We ran HISS on V_O + S near the interface of a-SiO₂ on a-InGaZnO₄ (model 2) (at a depth of 6.6 Å in amorphous InGaZnO₄ from interface 1) (remark: one site in one model; not checked against measurements) and found that its binding energy of S relative to a free S atom (positive if bound), charge state +1 before and after binding is 4.03 eV, its binding energy of S relative to a free S atom (positive if bound), charge state 0 before and after binding is 5.44 eV and its E_b(S) at E_F = E_C of a-InGaZnO₄ (vs. free S atom, E_b > 0 means bound) is 5.44 eV.